At the r2SCAN+rVV10 on rescaled PBEsol geometries level, the step along [1-210] (that of faces tilted towards (10-10)) on the (10-11) surface of Co [P63/mmc] (unreconstructed, terrace ending in a close pair of planes, one layer high, from the vicinal (20-21) surface with terraces 8.0 Å wide, lowest-energy edge termination in PBEsol, whose least coordinated atom is Co with 8 neighbours) (remark: this method missed its lab check; depends on the convention for the terraces' area, here their perpendicular projection) shows a step formation energy per period of 99 meV and a step formation energy per length of 40.0 meV/Å.
According to DFT-PBEsol, the surface step with line direction [1̄11] on the (211) plane of W [Im3̄m] (obtained from the unreconstructed stepped (312) surface with single-layer steps and 6.7 Å terraces) (remark: the same calculation in r2SCAN+rVV10 missed its lab check) has a step formation energy per period of 163 meV and a step formation energy per length of 59.6 meV/Å.
At the RPBE on rescaled PBEsol geometries level, the open step edge parallel to [112̄] between (111) terraces of Ni [Fm3̄m] (obtained from the unreconstructed stepped (243) surface with single-layer steps and 7.3 Å terraces) (remark: the same calculation in r2SCAN+rVV10 missed its lab check) shows a step formation energy per period of 692 meV and a step formation energy per length of 158.9 meV/Å.